First-principles data

With PBEsol, we obtain for the (001) surface of CaCoGa4 [Pmma] (13.5 Å film) a DOS within ~0.2 eV of EF of 0.490 states/eV per atom.
With mBEEF, we obtain for Zr incorporated on the La sublattice in LaIrAl₆ [No. 123] (1 in 4) (remark: doubtful: it includes the strain energy of another functional's geometry) a substitution energy E_sub of 1.73 eV.
With MACE-MPA-0 (machine-learned potential), we obtain for a (11-20)-oriented surface of CsO₃Br [No. 160] (9.7 Å film) a surface formation energy of 0.17 J/m^2.
Calculations on Ga incorporated on the W sublattice in Ba₃W₂O₉ [No. 167] (1 in 4) with RS-DDH yield a calculated energy gap between occupied and unoccupied states of 3.235 eV, a cell spin magnetic moment of 3 μ_B and a maximum atom-resolved spin moment of 0.671 μ_B.
Calculations on Sc₂BiSbTe₆ [No. 6] with rev-vdW-DF2 (remark: doubtful) yield an electron effective mass of 0.73 mₑ.
With HSE06+D3, we obtain for ZrSe2I2 [C2/m] a lattice parameter a of 7.294 angstrom, a b of 12.76 angstrom, a unit-cell edge length c of 7.676 angstrom, a mass per unit volume of 4.991 g/cm3, a mean nearest-neighbour (NN) spacing of 2.648 angstrom and an interaxial angle β in the conventional cell of 110.4 °.
With HISS, we obtain for neutral antisite Si on the Ge sublattice (next to 7 Ge, 2 Si, 2 Ti and 3 W) in WTiSiGe₃ [No. 5] (36-atom cell) a DOS within ~0.4 eV of EF of 0.246 states/eV per atom.
With HSE06, we obtain for a (010)-oriented surface of GaAlSSe₂ [No. 9] (23.0 Å film) a mean nearest-neighbour (NN) spacing of 2.282 angstrom, a geometric slab thickness excluding atomic radii of 21.73 angstrom and a separation of the closest pair of atoms of 2.187 angstrom.
With PBEsol, we obtain for Be₂Ge₂P₃Sb [No. 5] a ΔEf of -0.15 eV/atom.
Calculations on Sn substituting for Pb (site 1 of 2) in SrCaPb2Te4 [P2/m] (1 in 8) with HSE06 yield a lattice parameter a of 7.997 angstrom, a b of 4.616 angstrom, a unit-cell edge length c of 8.032 angstrom, a doped-site bond distance d_avg, averaged over the 6 nearest neighbours of 3.266 angstrom and a change in average atomic volume of -0.330 %.
Calculations on the neutral Sb self-interstitial in Ti₂SbS [No. 160] (52-atom cell) with r2SCAN yield a DOS within ~0.4 eV of EF of 0.712 states/eV per atom.
With LDA, we obtain for Ag substituting for Ni (14-fold site) in ScNi5Al4 [P4/mmm] (1 in 20) a DOS within ~0.4 eV of EF of 0.497 states/eV per atom.